Computed values

r2SCAN+rVV10 gives Sr5As2OSe [No. 36] (600 K) a single-grain lattice thermal conductivity κ_l (a axis, 100 nm grain) of 1.0 W/(m K), a single-grain lattice thermal conductivity κ_l (b axis, 100 nm grain) of 0.57 W/(m K) and a lattice contribution to the thermal conductivity along c within one grain of size 100 nm of 0.54 W/(m K).

r2SCAN+rVV10 gives Ca4SrSe5 [No. 12] (300 K) a single-grain lattice thermal conductivity κ_l (a axis, 100 nm grain) of 5.4 W/(m K), a single-grain lattice thermal conductivity κ_l (b axis, 100 nm grain) of 6.1 W/(m K) and a lattice contribution to the thermal conductivity along c within one grain of size 100 nm of 5.2 W/(m K).

r2SCAN predicts that Ba3Er2Cu2PtO10 [C2/m] (at 600 K) has a single-grain lattice thermal conductivity κ_l (a axis, 100 nm grain) of 1.8 W/(m K), a single-grain lattice thermal conductivity κ_l (b axis, 100 nm grain) of 1.9 W/(m K) and a lattice contribution to the thermal conductivity along c within one grain of size 100 nm of 1.7 W/(m K).

r2SCAN predicts that CsAlF4·2H2O [No. 15] (300 K) has a single-grain lattice thermal conductivity κ_l (a axis, 100 nm grain) of 1.2 W/(m K), a single-grain lattice thermal conductivity κ_l (b axis, 100 nm grain) of 0.78 W/(m K) and a lattice contribution to the thermal conductivity along c within one grain of size 100 nm of 1.1 W/(m K).